At the r²SCAN level, CoSi2 in Fm-3m (fluorite-type structure, in shear on (001) along [110], other stresses relaxed) (remark: past the first instability in r2SCAN) shows a stiffness of the softest long-wavelength acoustic wave (at 14% shear strain) of -7.3 GPa.

At the r²SCAN level, Au in Fm3̄m (under (001)[100] shear, all other stress components relaxed) shows a stiffness of the softest long-wavelength acoustic wave (at 5.2% shear strain) of 1.6 GPa.

At the r²SCAN level, Mo in Im-3m (in shear on (110) along [1-10], other stresses relaxed) shows a stiffness of the softest long-wavelength acoustic wave (at 14% shear strain) of 29.8 GPa.

At the r²SCAN level, Cu in Fm3̄m (under uniaxial strain perpendicular to (100), in-plane lattice parameters fixed) (remark: past the first instability in r2SCAN) shows a stiffness of the softest long-wavelength acoustic wave (at 18% tensile strain) of -4.5 GPa, a stiffness of the softest long-wavelength acoustic wave (at 21% tensile strain) of -6.9 GPa and a stiffness of the softest long-wavelength acoustic wave (at 27% tensile strain) of -10.1 GPa.

At the r²SCAN level, Rh in Fm-3m (in shear on (111) along [11-2], other stresses relaxed) shows a stiffness of the softest long-wavelength acoustic wave (at 12.2% shear strain) of 28.5 GPa.

According to r²SCAN, Ir in Fm3̄m (under (111)[1̄1̄2] shear, all other stress components relaxed) (remark: past the first instability in r2SCAN) has a stiffness of the softest long-wavelength acoustic wave (at 17.5% shear strain) of 26.6 GPa.

At the r²SCAN level, Al in Fm3̄m (under uniaxial strain perpendicular to (111), in-plane lattice parameters fixed) (remark: past the first instability in r2SCAN) shows a stiffness of the softest long-wavelength acoustic wave (at 18% tensile strain) of 7.9 GPa.

At the r²SCAN level, Ta in Im-3m (under a constant hydrostatic pressure of 4 GPa, in shear on (112) along [-1-11], other stresses relaxed, stress and strain counted from the hydrostatic state) (remark: past the first instability in r2SCAN) shows a stiffness of the softest long-wavelength acoustic wave (at 17.5% shear strain) of 7.6 GPa.